We ran PET-OMAD-S (machine-learned potential) on Ta3AlC2 (P63/mmc) (+1% uniaxial strain along [1-100]) (remark: without LO-TO splitting) and found that its top zone-centre optical mode is 654 cm⁻¹.

We ran HISS on TaPd2Pt (P4/mmm) (remark: without LO-TO splitting) and found that its top zone-centre optical mode is 211 cm⁻¹.

We ran DFT-PBEsol on Rb2PdAsP (#11) (+1.2% biaxial strain in the (001) plane) (remark: without LO-TO splitting) and found that its top zone-centre optical mode is 400 cm⁻¹.

We ran SevenNet-0+D3(BJ) (machine-learned potential) on aluminum niobium oxide (AlNbO4) (#216) (remark: without LO-TO splitting) and found that its top zone-centre optical mode is 1027 cm⁻¹.

When rubidium yttrium ruthenium hydride (RbYRuH6) (#216) (on the lattice of KYRuH6) is calculated with DFT-PBEsol (remark: without LO-TO splitting), the top zone-centre optical mode is 1781 cm⁻¹.

We ran r²SCAN+rVV10 on tin niobium telluride (Sn2NbTe6) (#12) (remark: without LO-TO splitting) and found that its top zone-centre optical mode is 185 cm⁻¹.

We ran PET-OMat-S (machine-learned potential) on cadmium mercury zinc sulfide (CdHg3ZnS5) (#160) (at 0.5 GPa) (remark: without LO-TO splitting) and found that its top zone-centre optical mode is 305 cm⁻¹.

When rhombohedral Bi (R-3m) (+0.8% biaxial strain in the (11-20) plane) is calculated with DFT-r2SCAN (remark: without LO-TO splitting), the top zone-centre optical mode is 114 cm⁻¹. Measurements on unstrained Bi (rhombohedral, R-3m) find a highest zone-centre phonon of 90 cm⁻¹ (single crystal, 300 K, Raman scattering).

We ran PET-OMat-S (machine-learned potential) on Cd3Cu3S2Se4 (P-3m1) (remark: without LO-TO splitting) and found that its top zone-centre optical mode is 261 cm⁻¹.

We ran rVV10 on titanium telluride (TiTe2) (#160) (remark: without LO-TO splitting) and found that its top zone-centre optical mode is 249 cm⁻¹.

We ran rVV10 on ordered In0.5Al0.5P (#122) (+3% biaxial strain in the (001) plane, other dimensions held) (remark: without LO-TO splitting) and found that its top zone-centre optical mode is 385 cm⁻¹.

We ran DFT-PBEsol on CaPb2TeO6 (#12) (remark: without LO-TO splitting) and found that its top zone-centre optical mode is 704 cm⁻¹.

We ran rVV10 on Ge3S5Se (#146) (remark: without LO-TO splitting) and found that its top zone-centre optical mode is 350 cm⁻¹.

We ran DFT-PBEsol on magnesium cadmium zinc oxide (MgCdZnO3) (#156) (remark: without LO-TO splitting) and found that its top zone-centre optical mode is 586 cm⁻¹.

When cadmium tin zinc selenide (Cd2Sn2ZnSe5) (#160) is calculated with DFT-PBEsol (remark: without LO-TO splitting), the top zone-centre optical mode is 207 cm⁻¹.

When the Sr-Au-Zn-Ga compound SrAuZnGa (#160) is calculated with WC (remark: without LO-TO splitting), the top zone-centre optical mode is 206 cm⁻¹.

We ran N12 on lanthanum gold oxide (LaAuO2) (#166) (+0.5% biaxial strain in the (0001) plane) (remark: without LO-TO splitting) and found that its top zone-centre optical mode is 624 cm⁻¹.

When hafnium niobium nitride (HfNb3N4) (#139) is calculated with MACE-MPA-0 (machine-learned potential) (remark: without LO-TO splitting), the top zone-centre optical mode is 474 cm⁻¹.

When magnesium cadmium zinc oxide (MgCd2Zn2O5) (#160) is calculated with SevenNet-0+D3(BJ) (machine-learned potential) (remark: without LO-TO splitting), the top zone-centre optical mode is 574 cm⁻¹.

When the V-Zn-Al compound VZn2Al (#123) (on the lattice of NbZn2Al) is calculated with HISS+SOC (remark: without LO-TO splitting), the top zone-centre optical mode is 286 cm⁻¹.

When Ta5Fe (P4/mmm) (-2.4% biaxial strain in the (100) plane) is calculated with DFT-r2SCAN (remark: without LO-TO splitting), the top zone-centre optical mode is 238 cm⁻¹.

When ScSnTe (P4/nmm) (+0.5% biaxial strain in the (001) plane) is calculated with DFT-HSE06 (remark: without LO-TO splitting), the top zone-centre optical mode is 200 cm⁻¹.

When the La-Ni-Al compound La4NiAl3 (#25) is calculated with DFT-HSE06 (remark: without LO-TO splitting), the top zone-centre optical mode is 325 cm⁻¹.

When OsAs4 (C2221) is calculated with DFT-PBEsol (remark: without LO-TO splitting), the top zone-centre optical mode is 304 cm⁻¹.